Calculated properties

DFT (r2SCAN) run on CsAg₂RhCl₆ in No. 148 finished: mean electron mass = 3.14 m_e
DFT (r2SCAN) run on ZnN6 in C2, -0.8% biaxial strain in the (001) plane finished: lattice constant a = 10.89 Å, lattice constant b = 5.585 Å, density = 2.546 g/cm³, mean distance to the nearest neighbour = 1.279 Å, longest distance from N to its first shell of neighbours = 1.221 Å, strain normal to the (001) plane = 0.468 %
hybrid DFT (HSE06) run on Mg₃Nb₂ in No. 166 finished: volume = 19.8 Å³/atom
DFT (r2SCAN) run on Cu₂AlBS₄ in No. 82 finished: volume = 16.2 Å³/atom
DFT (r2SCAN) run on In₂Al₂P₃Sb in No. 8, in the unit cell of In₂Al₂As₃Sb (remark: without LO-TO splitting) finished: top optical phonon = 382 cm-1
hybrid DFT (HSE06) run on CaVZnF6 in P312 finished: lattice constant a = 5.350 Å, lattice constant c = 4.883 Å, density = 3.709 g/cm³, mean distance to the nearest neighbour = 2.076 Å, shortest distance from Ca to its first shell of neighbours = 2.294 Å, longest distance from Ca to its first shell of neighbours = 2.294 Å
PET-OMat-S (machine-learned potential) run on Nb₄Ni in No. 69 (remark: without LO-TO splitting) finished: top optical phonon = 230 cm-1
PET-MAD-S 1.6 (machine-learned potential) run on stannite Cu2CdSiTe4 in I-42m, -1% uniaxial strain along [100] finished: energy relative to the unstrained cell = 0.309 meV/atom, uniaxial stress, positive in tension = -0.357 GPa